{"compound": "wurtzite ZnO with Be on 25% of the cation sites", "system": "stress-free, one quasi-random Zn36Be12O48 cell, lowest unconstrained path found for polarization reversal in 48 formula units", "method": "DFT-LDA", "remark": "not checked against measurements", "polarization reversal barrier [meV per formula unit]": 54.2}